CrLiSSe (space group R3m, #160), (112̄0) surface plane, 7.2 Å thick layer by DFT-r2SCAN => ionization energy 5.07 eV
MgNaAs (space group P4/nmm, #129), (100) surface plane, 10.9 Å thick layer by LAK (remark: doubtful: it includes the strain energy of another functional's geometry) => surface energy γ 0.64 J/m2